Na2Ag3Cl5 (C2/m) by PBEsol => lattice parameter along the a axis 12.90 Å, b lattice parameter 3.925 Å, unit-cell parameter c 9.408 Å, density ρ 4.359 g/cm3, average nearest-neighbor distance ⟨d_NN⟩ 2.730 Å, angle β between the conventional lattice vectors a and c 119.0 degrees
Ag2In2Bi (Cm) by PET-OMAD-S (machine-learned potential) (remark: doubtful: it relaxed to a cell whose proportions differ from the given one's by over 8%) => volume per atom 22.5 A^3/atom
PdCoSe2 (R-3m), -1.2% (0001) biaxial strain by PBE => near-Fermi-level density of states (DOS, window half-width ≈ 0.2 eV) 0.862 states/eV per atom, average Fermi velocity 2.506 10⁵ m/s, strain energy 1.851 meV per atom, mean in-plane normal stress in the tension-positive convention -1.346 GPa
β-Mn2V2O7, -1.2% axial strain in the [010] direction by MACE-MPA-0 (machine-learned potential) => strain energy 0.527 meV per atom, uniaxial stress (tension positive) -1.030 GPa